Within hybrid DFT (HSE06), GeO$_{3}$Tl$_{2}$ (Cmc2$_{1}$, no. 36) is found to have a theoretical energy gap of 3.33 eV.